Simulation summary

gas-phase dissociative ionization e⁻ + GeMe2(OMe)2 → GeMe2(OMe)⁺ + OCH3 + 2 e⁻ by PBE0-D3(BJ)//ωB97X-D3(BJ) (remark: not checked against measurements) -> thermodynamic energy threshold E_thr at 0 K 10.14 eV
the reaction C2H6* → C2H5* + H* on Si-terminated tetragonal WSi2(112) by r2SCAN+rVV10//rev-vdW-DF2 (remark: not checked against measurements) -> ΔE_r (each adsorbed species calculated separately) -1.07 eV
ordered Si0.5Ge0.5 (F-43m, cubic), Ge primary knock-on atom (PKA), PKA bonded to 4 Si, 144-atom supercell, T = 0 K, recoil about 3° off [-1-1-1] and 3° from the direction to a bonded neighbor, impact parameter 0.1 Å with the Si atom 2.4 Å ahead by r2SCAN molecular dynamics -> maximum kinetic energy of any atom other than the PKA at a recoil energy of 6.91 eV 4.0 eV, maximum kinetic energy of any atom other than the PKA at a recoil energy of 8.29 eV 4.4 eV, maximum kinetic energy of any atom other than the PKA at a recoil energy of 9.95 eV 5.3 eV, maximum kinetic energy of any atom other than the PKA at a recoil energy of 10.9 eV 6.0 eV, maximum kinetic energy of any atom other than the PKA at a recoil energy of 11.9 eV 6.6 eV
a-InGaZnO (In:Ga:Zn = 1:3:6), Zn atom (bonded to 4 O; to 5 O without the defect; 2.25 Å from the defect) at an O vacancy holding one H (charge +1; as H on metal; the missing O was bonded to 2 Ga and 1 Zn; nearest metals Ga at 1.8 Å, Zn at 2.3 Å, Ga at 2.3 Å, Zn at 3.1 Å and Ga at 3.1 Å) by LAK on r2SCAN geometries (remark: such values missed their lab check; a learned potential made the glass) -> ⁶⁷Zn quadrupolar coupling constant C_Q 22.3 MHz
amorphous-phase In2O3, In atom (bonded to 6 O; 3.75 Å from the defect) at an O vacancy (charge 0; the missing O was bonded to 3 In; nearest metals In at 1.5 Å, In at 2.0 Å, In at 2.3 Å, In at 3.4 Å and In at 3.6 Å) by LAK on r2SCAN geometries (remark: such values missed their lab check, which had only other elements; a learned potential made the glass; it may ionize in a larger cell) -> ¹¹⁵In quadrupolar coupling constant C_Q 319 MHz
Ge + Tc system (two neutral atoms in free space), lowest-energy electronic solution found, head-on encounter, energy as E_CM by scalar-relativistic ωB97M-V (remark: not checked against measurements) -> r_min at 1000 eV 0.618 Å, r_min at 3000 eV 0.445 Å
Mo–ring bond cleavage in adsorbed Mo(cyclo[CCHCHCHCHCH]) on Mo(111), giving Mo* and cyclo[CCHCHCHCHCH]* by rev-vdW-DF2 (remark: this method puts whole depositions too far uphill) -> ΔE_r (each adsorbed species calculated separately) 0.67 eV
alpha-quartz SiO2 (P3221), Sn on Si's site next to interstitial O, charge +1, spin 1/2, about C1 symmetry, nucleus: Si with 4 O at 1.60 to 1.62 Å, 3.5 Å from the atom with the most spin by DD-PBE0 on HSE06 geometries -> Voronoi spin population of the atom 0.000 electrons
the gas-phase ion-pair formation e⁻ + WO2Br → WO2⁺ + Br⁻ + e⁻ by ωB97M-V//ωB97X-D3(BJ) (remark: not checked against measurements) -> thermodynamic energy threshold E_thr at 0 K 9.72 eV
HfO2/In-terminated InAs(001), model's 11 O atoms bonded to two Hf and one In in the amorphous HfO2 in a stack by PBEsol on HSE06 geometries (remark: atoms' shifts narrowly missed their lab check; one small model of the interface) -> mean initial-state O 1s core-level shift (CLS), referenced to the average BE inside the a-HfO2 -0.02 eV, minimum O 1s binding-energy shift in the initial-state approximation, referenced to the mean line inside the amorphous HfO2 layer -0.40 eV, highest initial-state O 1s binding energy shift with respect to the average inside the a-HfO2 0.26 eV
gas-phase ion-pair formation e⁻ + InMeF → InF⁻ + CH3⁺ + e⁻ by B2GP-PLYP-D3(BJ)//ωB97X-D3(BJ) (remark: not checked against measurements) -> thermodynamic energy threshold E_thr at 0 K 10.02 eV
gas-phase reaction Te(OtBu)2 → Te(OH)(OtBu) + Me2C=CH2 by transition-state theory on ωB97M(2)//PBE0-D3(BJ) (remark: not checked against measurements) -> log10 of the HPL rate constant k∞ in s⁻¹ at 200 °C -10.7, log10 of the HPL rate constant k∞ in s⁻¹ at 300 °C -6.3, log10 of the HPL rate constant k∞ in s⁻¹ at 400 °C -3.3
gas-phase ligand-exchange reaction B(CH3)3 + AlH3 → BH(CH3)2 + AlH2(CH3) by PBE0-D3(BJ)//ωB97X-D3(BJ) (remark: not checked against measurements) -> ΔH of reaction at 298 K 8.4 kJ mol⁻¹
H_i defect in amorphous In-Ga oxide, cation ratio In:Ga = 1:2, averaged over 5 sites surrounded by 2 Ga by HSE06 (remark: a learned potential made the glass; not checked against measurements; in r2SCAN it would probably ionise first at some sites) -> lowest saddle-point energy relative to the initial site for one H hop between metals, q = -1 1.19 eV
gas-phase oxidative-addition pathway from RhH(CO)3 + SiH2Cl2 to RhH(SiH2Cl)Cl(CO)3 by ωB97M-V//ωB97X-D3(BJ) (remark: this method missed its lab check on activation energies) -> singlet TS enthalpy relative to isolated reactants (T = 298 K) 56.6 kJ mol⁻¹
interstitial O in amorphous Ga-Zn oxide (Ga:Zn = 5:1), at a site where it rests at charge 0 as a peroxide ion, with O bonded to Ga at 1.88 Å, Zn at 2.33 Å, and O bonded to Ga at 1.96 Å, Zn at 2.05 Å by HISS (remark: a learned potential made the glass; not checked against measurements, and a related check on crystals missed; a single hole may be bound too weakly; one site in one model) -> (1-/0) level's depth below the conduction band minimum 1.41 eV, (2-/1-) level's depth below the conduction band minimum 2.22 eV, (1-/0) level relative to the valence band maximum 2.91 eV, (2-/1-) level relative to the valence band maximum 2.10 eV